When V2Nb2S5Se3 in #6 (spins alternating (001) planes) is calculated with SOGGA11, the density of states within about 0.4 eV of the Fermi level is 0.618 states/eV per atom, the spin polarisation near the Fermi level is 4.01 % and the largest spin moment on one atom is 0.462 μB.

When Ta2Ir5RuGe4 in #139 (+2.4% biaxial strain in the (001) plane, other dimensions held) is calculated with r²SCAN+SOC, the density of states within about 0.4 eV of the Fermi level is 0.524 states/eV per atom.

When TaGa2O4 in #74 (on the lattice of VGa2O4) is calculated with r²SCAN, the density of states within about 0.4 eV of the Fermi level is 0.435 states/eV per atom.

We ran HSEsol on Ti8Si2C3N in #8 and found that its density of states within about 0.4 eV of the Fermi level is 0.312 states/eV per atom.

We ran GGA-PBEsol on Ba2CuNi3P8 in #115 (-2.4% uniaxial strain along [110]) and found that its density of states within about 0.4 eV of the Fermi level is 0.320 states/eV per atom, its energy relative to the unstrained cell is 3.503 meV/atom and its uniaxial stress, positive in tension is -2.635 GPa.

When PdSn3 in #64 (+3% biaxial strain in the (100) plane, other dimensions held) is calculated with GGA-PBEsol, the density of states within about 0.4 eV of the Fermi level is 0.390 states/eV per atom and the mean in-plane stress, positive in tension is 5.021 GPa.

We ran r²SCAN on V2TaNbO8 in #35 (no spin) and found that its density of states within about 0.4 eV of the Fermi level is 0.559 states/eV per atom and its energy relative to the ferromagnetic start is 861.4 meV per V atom.

We ran BEEF-vdW on WMo2TiSe8 in #156 (+3.6% uniaxial strain along [11-20], other dimensions held) and found that its density of states within about 0.4 eV of the Fermi level is 0.195 states/eV per atom, its energy relative to the unstrained cell is 11.49 meV/atom and its uniaxial stress, positive in tension is 4.474 GPa.

When Mn2Fe4CoNi5 in Pmm2 (+0.5% uniaxial strain along [010]) is calculated with HSE06, the density of states within about 0.4 eV of the Fermi level is 0.381 states/eV per atom, the spin polarisation near the Fermi level is -43.98 % and the largest spin moment on one atom is 3.753 μB.

We ran vdW-DF-C09 on Sr2Ni2SnSi3 in #8 (-0.75% uniaxial strain along [100]) and found that its density of states within about 0.4 eV of the Fermi level is 0.451 states/eV per atom.

We ran MS-B86bl on Nb3Ru5Ni4 in Pmmm (-2% biaxial strain in the (100) plane) and found that its density of states within about 0.4 eV of the Fermi level is 0.752 states/eV per atom.

When VFeCoGa in #129 is calculated with GGA-PBEsol, the density of states within about 0.4 eV of the Fermi level is 0.843 states/eV per atom, the spin polarisation near the Fermi level is 26.48 % and the largest spin moment on one atom is 0.813 μB.